Simulation summary

TASK gives orthorhombic CdP₂ a calculated difference between the minimum direct gap and the fundamental gap with the TASK functional of 0.29 eV.

TASK gives GaMg₂SbN₄ [Pc] a calculated difference between the minimum direct gap and the fundamental gap with the TASK functional of 0.00 eV.

TASK gives silver aluminum tin selenide (AgAlSnSe₄) [I4̄] a calculated difference between the minimum direct gap and the fundamental gap with the TASK functional of 0.00 eV.

TASK gives GaAgGeO₄ [R3c] a calculated difference between the minimum direct gap and the fundamental gap with the TASK functional of 0.00 eV.

TASK gives mercury beryllium selenide (Hg₃BeSe₄) [I4̄2m] a calculated difference between the minimum direct gap and the fundamental gap with the TASK functional of 0.00 eV.

TASK predicts that hafnium titanium oxide (Hf₃TiO₈) [P1̄] has a calculated difference between the minimum direct gap and the fundamental gap with the TASK functional of 0.03 eV.

TASK gives terbium titanium oxide (Tb₂Ti₂O₇) [Fd3̄m] (remark: 4f levels left out) a calculated difference between the minimum direct gap and the fundamental gap with the TASK functional of 0.00 eV.

TASK gives magnesium zinc sulfide (Mg₃ZnS₄) [P4̄3m] a calculated difference between the minimum direct gap and the fundamental gap with the TASK functional of 0.00 eV.

TASK predicts that cadmium zinc telluride (CdZnTe₂) [I4̄2d] has a calculated difference between the minimum direct gap and the fundamental gap with the TASK functional of 0.00 eV.

TASK gives CdAs2 [I4122] a calculated difference between the minimum direct gap and the fundamental gap with the TASK functional of 0.86 eV.

TASK predicts that CdAg₂SiSe₂S₂ [C2] has a calculated difference between the minimum direct gap and the fundamental gap with the TASK functional of 0.14 eV.

TASK predicts that CaCd2P2 [P-3m1] has a calculated difference between the minimum direct gap and the fundamental gap with the TASK functional of 0.00 eV.

TASK predicts that thorium titanium oxide (ThTiO₄) [I4₁/a] has a calculated difference between the minimum direct gap and the fundamental gap with the TASK functional of 0.08 eV.

TASK gives magnesium gallium tin nitride (MgGa₂SnN₄) [Pmn2₁] a calculated difference between the minimum direct gap and the fundamental gap with the TASK functional of 0.00 eV.

TASK gives silver hafnium telluride (Ag₄HfTe₄) [I4̄2m] a calculated difference between the minimum direct gap and the fundamental gap with the TASK functional of 0.27 eV.

TASK predicts that rocksalt BaO has a calculated difference between the minimum direct gap and the fundamental gap with the TASK functional of 0.00 eV.